Calculations on a pair made of antisite silicon on the carbon sublattice and a nitrogen interstitial defect in 4H-silicon carbide with HSE06 (remark: Si_C–N_i(+3) can rearrange into a lower defect; Si_C–N_i can rearrange into a lower defect; N_i can rearrange into a lower defect) yield a binding energy of the complex (positive means attraction) for EF at the VBM of 2.98 eV. With r2SCAN with HSE06 band edges, we obtain for Al on Ga's site in RuGa3 [P42/mnm] (site 8j at 0.35 0.35 0.27, in the growth that favours it most) an energy of defect formation with the Fermi level at the gap centre of 0.16 eV. With HSE06, we obtain for fluorine interstitial migration in LiTaO₃ (lithium tantalate) [R3c, no. 161] (rhombohedral, singly negative) a migration barrier in all three dimensions of 0.54 eV. Calculations on a hydrogen interstitial defect in orpiment (arsenic trisulfide) [P2₁/c, no. 14] (at the chemical potential limit most favorable to the defect) with r2SCAN+rVV10 with HSE06 band edges yield an E_form at the VBM (q = +1) of -0.07 eV, an E_form at the VBM (q = 0) of 1.99 eV and an E_form at the VBM (q = -1) of 3.30 eV.